Within r2SCAN+U, Ba2Co3O8 in P-1 (remark: the magnetic order is undecided) is found to have a largest atomic moment of 2.29 μB and a magnetisation of 0.19 T.
Within r2SCAN+rVV10, GaGdF6 in No. 148 is found to have a density of 5.13 g/cm³, an energy above competing phases of 78 meV/atom and a cohesive energy of 5.21 eV/atom.